1. tetragonal LaPdNiSb2 (P4/nmm), neutral Sb_Pd defect, 30-atom supercell, referenced to the pure elements: vdW-DF2 (remark: doubtful: it includes the strain energy of another functional's geometry) defect formation energy 3.4 eV
2. hexagonal Y5NiPb3 (P6_3/mcm), neutral Pb_Y defect (8-fold site), 36-atom supercell, referenced to the pure elements: BLYP (remark: doubtful: it includes the strain energy of another functional's geometry) defect formation energy 1.3 eV
3. orthorhombic Y4PtAl3 (Pmm2), neutral V_Al defect (site 2 of 3), 32-atom supercell, referenced to the pure elements: SevenNet-0 (machine-learned potential) defect formation energy 1.4 eV
4. Ca6ZrSe8 (Fm-3m), neutral Ca vacancy, 30-atom cell, from the pure elements: hybrid DFT (HSE06) (remark: doubtful: it includes the strain energy of another functional's geometry) defect formation energy 7.4 eV
5. monoclinic CsRbHOCl (Cm), neutral V_H defect, 30-atom supercell, referenced to the pure elements: hybrid DFT (HSE06) (remark: doubtful: the cell isn't fully relaxed) defect formation energy 2.7 eV
6. hexagonal Ni6InSb (P-6m2), neutral In_Ni defect (site 2 of 2), 24-atom supercell, referenced to the pure elements: r²SCAN+rVV10 defect formation energy 1.2 eV
7. orthorhombic FePd2Ni5 (Pbam), neutral Fe_Ni defect (site 3 of 3), 32-atom supercell, referenced to the pure elements: PET-OMat-S (machine-learned potential) defect formation energy -0.1 eV
8. cubic ScPdNi4 (F-43m), neutral Ni_Pd defect, 24-atom supercell, referenced to the pure elements: hybrid DFT (HSE06) (remark: doubtful: it includes the strain energy of another functional's geometry) defect formation energy 1.1 eV
9. Sc4GaAl3N8 (Cm), neutral Ga interstitial, 32-atom cell, from the pure elements: r²SCAN+SOC defect formation energy 5.9 eV
10. SnSi3 (Cm), neutral Cu interstitial, 40-atom cell, Sn-rich: r²SCAN+rVV10 (remark: doubtful) defect formation energy 1.3 eV
11. trigonal Ga8P2As3Sb3 (P3m1), neutral V_Ga defect (site 7 of 8), 48-atom supercell, referenced to the pure elements: DFT (PBEsol) defect formation energy 3.4 eV
12. Hf5Ga3 (P63/mcm), neutral Ga interstitial, 32-atom cell, Ga-rich: optB88-vdW (remark: doubtful: it includes the strain energy of another functional's geometry) defect formation energy 0.4 eV
13. monoclinic Ga2SSe2 (Cm), neutral V_S defect, 30-atom supercell, referenced to the pure elements: MACE-MPA-0 (machine-learned potential) defect formation energy 2.8 eV
14. tetragonal Ca2IrPt3Si4 (P-4m2), neutral V_Si defect (site 2 of 3), 30-atom supercell, referenced to the pure elements: SevenNet-l3i5 (machine-learned potential) defect formation energy 1.0 eV
15. trigonal Y3Pd2Zn (P-3m1), neutral V_Y defect (next to 7 Pd, 6 Y and 1 Zn), 36-atom supercell, referenced to the pure elements: optB88-vdW (remark: doubtful: it includes the strain energy of another functional's geometry) defect formation energy 1.2 eV
16. Ti5CN4 (I4/mmm), neutral Ti vacancy (next to 4 C and 2 N), 50-atom cell, from the pure elements: hybrid DFT (HSE06) (remark: doubtful: it includes the strain energy of another functional's geometry) defect formation energy 5.8 eV